DFT results

When the aqueous cleavage of the Si-Si bond of SiH(SiH3)(OH)-SiH3 (a cluster model of silicon) by F⁻ with NH4⁺ (3 further explicit waters, etchant at 1 mol/L, its parts already together, associative path) is calculated with LC-ωPBE-D3(BJ)/SMD//B3LYP-D4 (remark: this method missed its lab check), the ΔG‡ at 25 °C (maximum rise in G from the reactants or any prior minimum) is 78.5 kJ/mol and the per-bond log10 TST rate (rate in s⁻¹) for 1 M preassociated etchant at T = 25 °C is -1.0. When Bi6 cluster adsorbed on clean GaAs(110) (unreacted with the surface) is calculated with rev-vdW-DF2 (remark: the same calculation in r2SCAN+rVV10 missed its lab check), the E(heaped or upright) − E(flat-lying) is -0.29 eV.